{"compound": "transition state for the gas-phase ligand-exchange reaction MoI4 + SiH(CH3)3 → MoHI3 + SiI(CH3)3", "system": "S = 1 pathway", "method": "ωB97X-D3(BJ)", "bond-breaking Mo···I distance [Å]": 2.71, "Mo-I Mayer bond order (breaking bond)": 0.86, "bond-breaking Si···H distance [Å]": 1.78, "Si-H Mayer bond order (breaking bond)": 0.29, "Mo···H separation in the nascent bond [Å]": 1.71, "Mayer bond order of the incipient Mo···H bond": 0.60}